Computed values

Cu5Mo (P-62m), on the lattice of MoPd5 by DFT-r2SCAN -> density of states within about 0.2 eV of the Fermi level 0.644 states/eV per atom, shear modulus (Hill average) 29.02 GPa, Young's modulus (Hill average) 73.34 GPa, elastic constant C11 84.42 GPa, elastic constant C12 37.44 GPa, elastic constant C13 24.50 GPa
Ca2Au4Zn3Ga (P-4m2), -1.5% uniaxial strain along [110] by DFT-PBEsol (remark: doubtful) -> density of states within about 0.2 eV of the Fermi level 0.409 states/eV per atom